Simulation summary

* Sr2Pt2GaGe in P4mm: DFT (r2SCAN) ΔEf -0.77 eV atom⁻¹
* BaLaZn2Ga2 in P-3m1, No. 164: SevenNet-l3i5 (machine-learned potential) B0 42 GPa